## V_O + 2H defect close to the HfO2/GaN(0001) interface, Ga-face (0001) GaN/a-HfO2 interface 1, 0.8 Å into the HfO2
HSE06 results
remark: one site in one model; a metastable level; the passivant doesn't stay bonded at the defect; includes a wider rearrangement of the stack; this method missed its lab check
Et − Ev (+4/+3), GaN: 1.49 eV
Et − Ev (+3/+2), GaN: 0.72 eV
Et − Ev (+1/0), GaN: 0.58 eV

## amorphous 4:1:1 indium-gallium-zinc oxide, O atom (bonded to 4 In; 2.97 Å from the defect) at interstitial H (charge -1; as a hydroxyl; nearest metals In at 2.6 Å, In at 2.7 Å, In at 2.7 Å, In at 3.0 Å and In at 3.1 Å)
HSE06 on r2SCAN geometries results
remark: such values missed their lab check; a learned potential made the glass; it may ionize in a larger cell; metals trap two of the electrons, and in HSE06 such forms are almost never as stable as charge +1
¹⁷O QCC (C_Q): -2.09 MHz

## Co in Fm-3m, in tension along [100], other stresses relaxed
PBEsol results
remark: not checked against measurements; in PBEsol an instability sets in before the peak
nominal tensile strain at the stress maximum: 37.5 %

## reaction HfH(cyclo[CCHCHCHCH])(NH)Cl* → Hf(cyclo[CCHCHCHCH])(NH)Cl* + H* on Hf/N-terminated HfN(100)
optB88-vdW//rev-vdW-DF2 results
remark: this method puts whole depositions too far uphill
energy of reaction with all species adsorbed separately: 0.37 eV